Calculated properties

Formula & System & Functional & Remark & Initial-state contribution to the O 1s binding energy shift from the average over O atoms in the defect-free film [eV] & O 1s BE shift (initial state only, same atom, defective minus pristine) [eV] \\
\hline
a-InGaZnO₄ (cooling rate 3 K/ps) & O atom (bonded to 2 In, 1 Ga and 1 Zn; 2.51 Å from the defect) at interstitial H (charge -1; as a hydroxyl; nearest metals Zn at 2.3 Å, Ga at 2.3 Å, In at 2.5 Å, Ga at 2.8 Å and In at 2.8 Å) & r2SCAN & not checked against measurements; a learned potential made the glass; it may ionize in a larger cell; metals trap two of the electrons, and in HSE06 such forms are almost never as stable as charge +1; without the cell's charged background, about 0.2 eV higher per unit of positive charge; with the core hole its sign may differ & 0.05 & -0.13 \\